{"compound": "Bi6In5Ba4", "space_group": "No. 36", "method": "r2SCAN+rVV10", "volume [Å³/atom]": 36.5}